First-principles data

We ran r2SCAN meta-GGA on trigonal Ba5V5O14 (P-3m1) and found that its mass density is 5.57 g/cc, its energy above the convex hull of competing phases is -2 meV atom⁻¹ and its cohesive energy Ec is 6.03 eV atom⁻¹.
When orthorhombic Hg7Cd24PdTe32 (Cmm2) is calculated with r2SCAN+rVV10, the shear elastic modulus is 11 GPa and the modulus of elasticity is 31 GPa.
We ran the study of a defect (r2SCAN+rVV10, against HSE06's band edges) on a H interstitial (H_i) in monoclinic Ag2HgGeTe3S (Cm) and found that its defect formation energy at mid-gap under the most favorable growth conditions is 1.11 eV.
When AsO2 (Pnma) is calculated with r2SCAN+rVV10, the energy cost of exfoliation per unit area (ΔE_exf) is 58.4 meV/Å².
When cubic La3TiO (Pm-3m) is calculated with DFT (PBEsol), the shear elastic modulus is 35 GPa and the modulus of elasticity is 90 GPa.
We ran r2SCAN+rVV10 on monoclinic La6Rh3Pd (P21/m) and found that its ΔEf is -0.64 eV atom⁻¹.
We ran r2SCAN meta-GGA on trigonal CaMn2F6 (P-31m) (remark: the magnetic order is undecided) and found that its largest local moment is 4.25 Bohr magnetons, its μ_0M_s is 0.93 T and its energy of the lowest non-ferromagnetic order relative to the ferromagnetic state is 0.0 meV per magnetic atom.
When tetragonal AgZn2BO4 (I-42m) is calculated with DD-RSH-CAM with spin-orbit coupling, the theoretical band-gap energy is 3.29 eV.
We ran r2SCAN meta-GGA on the rhombohedral Sc8Ti9SnB36(10-11) surface (R-3m) and found that its surface energy is 3.00 J m⁻².
When monoclinic Tl2Sn2S5 (C2/c) is calculated with r2SCAN+rVV10, the shear elastic modulus is 15 GPa and the modulus of elasticity is 40 GPa.
We ran r2SCAN+rVV10 on 2H delafossite AgCoO2 and found that its incompressibility is 195 GPa.
We ran r2SCAN meta-GGA on hexagonal Mn6Si2B (P-62m) and found that its largest local moment is 3.05 Bohr magnetons, its μ_0M_s is 1.92 T, its Fermi-level spin polarization magnitude is 1 % and its energy of the lowest non-ferromagnetic order relative to the ferromagnetic state is 32 meV per magnetic atom.